formula, symmetry, functional, result
Ba3Bi2S7, "C2/m, #12", r2SCAN+rVV10, "band centre from the valence band top (filled shells, S 3p) -1.70 eV"
Rb2PuI2Br4, C2/m, r2SCAN+U, "band centre from the valence band top (filled shells, I 5p) -0.80 eV; electrons per atom (filled shells, Br 4p) 5.4; band centre from the valence band top (filled shells, Br 4p) -1.50 eV"
RbTl2Sn2Cl7, Imm2, r2SCAN+rVV10, "band centre from the valence band top (filled shells, Sn 5s) -5.14 eV; electrons per atom (filled shells, Sn 5p) 1.5; electrons per atom (filled shells, Cl 3p) 5.5; band centre from the valence band top (filled shells, Cl 3p) -2.96 eV"
Np2H2SeS, "P-3m1, #164", r2SCAN, "band centre from the valence band top (filled shells, Se 4p) -3.34 eV; electrons per atom (filled shells, S 3p) 4.5; band centre from the valence band top (filled shells, S 3p) -3.57 eV"
LiZnIn2Br5, Cmc21, r2SCAN+rVV10, "band centre from the valence band top (filled shells, Br 4p) -3.18 eV"
Cs5TlCl6, C2/m, r2SCAN+rVV10, "band centre from the valence band top (filled shells, Cl 3p) -1.00 eV"
AgCu2TaS4, P-42m, r2SCAN, "band centre from the valence band top (filled shells, S 3p) -3.48 eV"
TlBiSnTe3, P21/m, r2SCAN+rVV10, "band centre from the valence band top (filled shells, Te 5p) -2.52 eV"
KTlPbS2, "C2/m, #12", r2SCAN+rVV10, "band centre from the valence band top (filled shells, Pb 6s) -7.29 eV; electrons per atom (filled shells, Pb 6p) 1.7; electrons per atom (filled shells, S 3p) 4.8; band centre from the valence band top (filled shells, S 3p) -1.85 eV"
NaUBrCl4, "C2/m, #12", r2SCAN+U, "band centre from the valence band top (filled shells, Cl 3p) -2.27 eV"
Cs3Li2CeBr8, P-3m1, r2SCAN+U, "band centre from the valence band top (filled shells, Br 4p) -1.96 eV"
YIn2AlS6, "C2/c, #15", r2SCAN+rVV10, "band centre from the valence band top (filled shells, S 3p) -2.11 eV"
gallium(III) telluride, "P21/c, #14", r2SCAN+rVV10, "band centre from the valence band top (filled shells, Te 5p) -2.54 eV"
MnAl2Br2Cl6, "C2/m, #12", r2SCAN+U+rVV10, "band centre from the valence band top (filled shells, Cl 3p) -2.07 eV"
Ba2InTiS5, Cmc21, r2SCAN+rVV10, "band centre from the valence band top (filled shells, Ti 3d) -2.23 eV; electrons per atom (filled shells, S 3p) 5.0; band centre from the valence band top (filled shells, S 3p) -3.15 eV"
CsMgAsS3, "P21/m, #11", r2SCAN+rVV10, "band centre from the valence band top (filled shells, S 3p) -1.86 eV"
BaSn3S4, "Cmcm, #63", r2SCAN+rVV10, "band centre from the valence band top (filled shells, S 3p) -3.18 eV"
La2ZnS4, "Pnma, #62", r2SCAN+rVV10, "band centre from the valence band top (filled shells, S 3p) -1.32 eV"
orthorhombic cesium lead bromide, "Pnma, #62", r2SCAN+rVV10, "band centre from the valence band top (filled shells, Br 4p) -2.17 eV"
UHSeS, "R3m, #160", r2SCAN+rVV10, "band centre from the valence band top (filled shells, Se 4p) -2.03 eV; electrons per atom (filled shells, S 3p) 4.2; band centre from the valence band top (filled shells, S 3p) -2.56 eV"
RbAgPaSe3, Cmcm, r2SCAN+rVV10, "band centre from the valence band top (filled shells, Pa 5f) -0.97 eV; electrons per atom (filled shells, Se 4p) 4.6; band centre from the valence band top (filled shells, Se 4p) -3.15 eV"
RbPuH2Br8, "P-1, #2", r2SCAN+rVV10, "band centre from the valence band top (filled shells, H 1s) -4.78 eV; electrons per atom (filled shells, Br 4p) 5.2; band centre from the valence band top (filled shells, Br 4p) -1.35 eV"
In2Te2S, "C2/m, #12", r2SCAN+rVV10, "band centre from the valence band top (filled shells, Te 5p) -1.85 eV; electrons per atom (filled shells, S 3p) 4.7; band centre from the valence band top (filled shells, S 3p) -1.98 eV"
KZnPuTe3, "Cmcm, #63", r2SCAN+rVV10, "band centre from the valence band top (filled shells, Pu 5f) -0.86 eV; electrons per atom (filled shells, Te 5s) 1.7; band centre from the valence band top (filled shells, Te 5s) -10.91 eV; electrons per atom (filled shells, Te 5p) 4.7; band centre from the valence band top (filled shells, Te 5p) -2.31 eV"